Formula, Space group, Theory, Remark, Excess enthalpy over a mechanical mixture of R3m Mg3CdZn2S6 and R3m Mg3CdZn2Te6 [meV/atom]
Mg3CdZn2Te3S3, Pm, r2SCAN, doubtful: it includes the strain energy of another functional's geometry, 46.45